We ran RPBE//rev-vdW-DF2 on the Br(ads) layer on the Mo/Si-terminated (110) facet of tetragonal MoSi2 (in-plane cell area 1.25 nm²) (remark: not checked against measurements; the surface itself rearranges) and found that its mean formation energy per adsorbate (8.8 per nm², against Br2(g)) is -1.00 eV, its mean formation energy per adsorbate (9.6 per nm², against Br2(g)) is -0.92 eV and its mean formation energy per adsorbate (10.4 per nm², against Br2(g)) is -0.74 eV.
When layer of F adatoms on the (0001) surface of Ru (in-plane cell area 1.02 nm²) is calculated with RPBE//rev-vdW-DF2, the mean formation energy per adsorbate (1.0 per nm², against F2(g)) is -2.75 eV, the mean formation energy per adsorbate (3.9 per nm², against F2(g)) is -2.75 eV, the mean formation energy per adsorbate (5.9 per nm², against F2(g)) is -2.75 eV, the mean formation energy per adsorbate (7.9 per nm², against F2(g)) is -2.73 eV, the mean formation energy per adsorbate (9.8 per nm², against F2(g)) is -2.63 eV and the mean formation energy per adsorbate (11.8 per nm², against F2(g)) is -2.54 eV.
When an adsorbed layer of chlorine atoms on the Si termination of HfSi(210) (lattice constants a > c > b) (in-plane cell area 1.07 nm²) is calculated with r2SCAN+rVV10//rev-vdW-DF2 (remark: not checked against measurements; at best metastable in rev-vdW-DF2; may be far too high, as forms that rebuild the surface were set aside), the mean formation energy per adsorbate (13.1 per nm², against Cl2(g)) is -1.51 eV.
We ran optB88-vdW//rev-vdW-DF2 on an adlayer of NH2 on Ni-terminated δ-Ni2Si(100) (axes b < a < c) (1.05 nm² cell) (remark: not checked against measurements; the surface itself rearranges) and found that its mean formation energy per adsorbate (11.5 per nm², against NH3(g) and H2(g)) is -0.15 eV and its mean formation energy per adsorbate (14.3 per nm², against NH3(g) and H2(g)) is 0.11 eV.
We ran RPBE//rev-vdW-DF2 on an adlayer of tmm on Ru/Si-terminated CsCl-type RuSi(110) (0.97 nm² cell, tmm: trimethylenemethane) (remark: not checked against measurements) and found that its mean formation energy per adsorbate (1.0 per nm², against CH4(g) and H2(g)) is 4.97 eV, its mean formation energy per adsorbate (2.1 per nm², against CH4(g) and H2(g)) is 5.13 eV, its mean formation energy per adsorbate (3.1 per nm², against CH4(g) and H2(g)) is 5.38 eV, its mean formation energy per adsorbate (4.1 per nm², against CH4(g) and H2(g)) is 5.89 eV and its mean formation energy per adsorbate (5.1 per nm², against CH4(g) and H2(g)) is 6.52 eV.
When CN* on Mo(110) (in-plane cell area 1.12 nm²) is calculated with RPBE//rev-vdW-DF2 (remark: the surface itself rearranges; a forced packing, past saturation), the mean formation energy per adsorbate (8.0 per nm², against CH4(g), NH3(g) and H2(g)) is 1.86 eV.
When adsorbed layer of N atoms on Co/Si-terminated CoSi(100) (in-plane cell area 1.17 nm²) is calculated with optB88-vdW//rev-vdW-DF2 (remark: not checked against measurements; the surface itself rearranges; at best metastable in rev-vdW-DF2; may be far too high, as forms that rebuild the surface were set aside), the mean formation energy per adsorbate (11.1 per nm², against N2(g)) is -0.06 eV and the mean formation energy per adsorbate (12.8 per nm², against N2(g)) is -0.04 eV.
When a layer of adsorbed OH on silicon-terminated CoSi2 (111) (in-plane cell area 1.12 nm²) is calculated with rev-vdW-DF2 (remark: not checked against measurements; the surface itself rearranges; lies above a mixture of thinner and denser layers in rev-vdW-DF2), the mean formation energy per adsorbate (11.7 per nm², against H2O(g) and H2(g)) is -1.03 eV.
When an adlayer of NH on Ni(111) (0.85 nm² cell) is calculated with RPBE//rev-vdW-DF2 (remark: not checked against measurements; the surface itself rearranges), the mean formation energy per adsorbate (11.8 per nm², against NH3(g) and H2(g)) is 0.91 eV, the mean formation energy per adsorbate (13.0 per nm², against NH3(g) and H2(g)) is 1.11 eV and the mean formation energy per adsorbate (14.2 per nm², against NH3(g) and H2(g)) is 1.28 eV.
When N(CH3)2* on Si-terminated PtSi(011) (axis setting b < a < c) (in-plane cell area 1.58 nm²) is calculated with RPBE//rev-vdW-DF2 (remark: not checked against measurements), the mean formation energy per adsorbate (0.6 per nm², against CH4(g), NH3(g) and H2(g)) is 1.41 eV, the mean formation energy per adsorbate (1.9 per nm², against CH4(g), NH3(g) and H2(g)) is 1.47 eV, the mean formation energy per adsorbate (2.5 per nm², against CH4(g), NH3(g) and H2(g)) is 1.51 eV, the mean formation energy per adsorbate (3.2 per nm², against CH4(g), NH3(g) and H2(g)) is 1.55 eV, the mean formation energy per adsorbate (3.8 per nm², against CH4(g), NH3(g) and H2(g)) is 1.60 eV and the mean formation energy per adsorbate (4.4 per nm², against CH4(g), NH3(g) and H2(g)) is 1.72 eV.
We ran optB88-vdW//rev-vdW-DF2 on an adlayer of Al(CH3) on Rh(211) (1.07 nm² cell) (remark: not checked against measurements) and found that its mean formation energy per adsorbate (10.3 per nm², against Al(s), CH4(g) and H2(g)) is -1.38 eV and its mean formation energy per adsorbate (11.2 per nm², against Al(s), CH4(g) and H2(g)) is -1.19 eV.
We ran rev-vdW-DF2 on adsorbed layer of F atoms on N/Ti-terminated TiN(100) (in-plane cell area 1.07 nm²) (remark: not checked against measurements; the surface itself rearranges; may be far too high, as forms that rebuild the surface were set aside) and found that its mean formation energy per adsorbate (17.7 per nm², against F2(g)) is -3.25 eV.
When the (110) facet of RhAl, Al/Rh-terminated, with adsorbed NH (in-plane cell area 1.01 nm²) is calculated with optB88-vdW//rev-vdW-DF2 (remark: not checked against measurements), the mean formation energy per adsorbate (1.0 per nm², against NH3(g) and H2(g)) is -0.34 eV, the mean formation energy per adsorbate (4.0 per nm², against NH3(g) and H2(g)) is -0.34 eV, the mean formation energy per adsorbate (5.9 per nm², against NH3(g) and H2(g)) is -0.29 eV and the mean formation energy per adsorbate (7.9 per nm², against NH3(g) and H2(g)) is -0.19 eV.
When Sc adlayer on the mixed Al/Sc-terminated Al3Sc(111) surface (in-plane cell area 1.16 nm²) is calculated with optB88-vdW//rev-vdW-DF2 (remark: not checked against measurements), the mean formation energy per adsorbate (0.9 per nm², against Sc(s)) is 0.45 eV, the mean formation energy per adsorbate (8.6 per nm², against Sc(s)) is 0.08 eV, the mean formation energy per adsorbate (10.3 per nm², against Sc(s)) is 0.06 eV, the mean formation energy per adsorbate (11.2 per nm², against Sc(s)) is 0.10 eV and the mean formation energy per adsorbate (13.8 per nm², against Sc(s)) is 0.24 eV.
We ran rev-vdW-DF2 on NiSi(111) with a mixed Ni/Si surface termination, covered by an acac adlayer (1.54 nm² cell, acac: acetylacetonate) (remark: not checked against measurements) and found that its mean formation energy per adsorbate (0.6 per nm², against CH4(g), H2O(g) and H2(g)) is 3.04 eV, its mean formation energy per adsorbate (1.3 per nm², against CH4(g), H2O(g) and H2(g)) is 2.95 eV, its mean formation energy per adsorbate (1.9 per nm², against CH4(g), H2O(g) and H2(g)) is 3.05 eV and its mean formation energy per adsorbate (2.6 per nm², against CH4(g), H2O(g) and H2(g)) is 3.17 eV.
When an atomic I adlayer on the Si-terminated ZrSi2(021) surface (c < a < b) (in-plane cell area 0.92 nm²) is calculated with optB88-vdW//rev-vdW-DF2 (remark: not checked against measurements), the mean formation energy per adsorbate (1.1 per nm², against I2(g)) is -1.88 eV, the mean formation energy per adsorbate (2.2 per nm², against I2(g)) is -1.84 eV, the mean formation energy per adsorbate (3.3 per nm², against I2(g)) is -1.73 eV, the mean formation energy per adsorbate (4.4 per nm², against I2(g)) is -1.64 eV, the mean formation energy per adsorbate (5.5 per nm², against I2(g)) is -1.57 eV and the mean formation energy per adsorbate (6.6 per nm², against I2(g)) is -1.49 eV.